DFT results

The reaction O-H* + RuCpEt(CO)2 → O-Ru(C5H5)(CO)2* + C2H6 (RuCpEt(CO)2 = dicarbonyl(cyclopentadienyl)(ethyl)ruthenium) at a full inhibitor layer of (dimethylamino)trimethylsilane (bound by SiMe3(NMe2) + H* → SiC3H9* + C2H7N; 0.7 per nm²) on methylated amorphous SiO$_{2}$ with 2.8 Si-CH$_{3}$/nm² and 1.4 OH/nm² (model of SiOCH) (1.45 nm² of surface per supercell) was studied in r²SCAN+rVV10 (remark: an unconfirmed saddle; one patch of a glass that a learned potential made; the slab may have a lower form), where its reacting H-C distance at the transition state equals 1.25 Å, its reacting Ru-O distance at the transition state equals 3.66 Å, its reacting O-H distance at the transition state equals 1.61 Å and its reacting Ru-C distance at the transition state equals 2.39 Å.
The reaction N-H* + RuCpEt(CO)2 → N-RuEt(CO)2* + CpH (RuCpEt(CO)2 = dicarbonyl(cyclopentadienyl)(ethyl)ruthenium) at a full inhibitor layer of acetic acid (bound by AcOH + NH2* → C2H3O2* + NH3; 4.3 per nm²) on NH$_{2}$/NH-terminated amorphous Si$_{3}$N$_{4}$ (4.3 NH$_{2}$/nm², 4.3 NH/nm²) (1.16 nm² of surface per supercell) was studied in r²SCAN+rVV10 (remark: one patch of a glass that a learned potential made; the slab has a lower form), where its reacting H-C distance at the transition state equals 1.39 Å, its reacting Ru-N distance at the transition state equals 2.15 Å, its reacting N-H distance at the transition state equals 1.39 Å, its reacting Ru-C distance at the transition state (shortest of 5) equals 2.34 Å and its reacting Ru-C distance at the transition state (longest of 5) equals 3.62 Å.